First-principles data

crystal, symmetry, functional, remark, alloy formation enthalpy from the P2/m parent compounds YSc₅N₆ and YAl₅N₆ [meV per atom]
YSc₂Al₃N₆, "P2/m, #10", HSE06 hybrid DFT, doubtful: it includes the strain energy of another functional's geometry, 160
YScAl₄N₆, "Pm, #6", HSE06 hybrid DFT, doubtful: it includes the strain energy of another functional's geometry, 93.61